| compound | symmetry | theory | remark | energy of mixing from HfZrTi2O8 and HfSnTi2O8 in the I-4 structure [meV/atom] |
|---|---|---|---|---|
| Hf₂ZrSnTi₄O₁₆ | C2 | r2SCAN | doubtful: the cell and its end members may not have kept one structure | -0.200 |